First-principles data

| compound | space group | method | remark | result |
|---|---|---|---|---|
| Hf2AuAs4 | P-4m2 | WC | - | DOS within ~0.2 eV of EF 0.211 states/eV per atom |
| O8VW3 | Pmmn, orthorhombic | GGA-PBEsol | doubtful: the cells may differ in a second way, such as a distortion that only some of them made, so their differences needn't come from the stated change | total energy with respect to the Immm-ordered phase -14.88 meV/atom |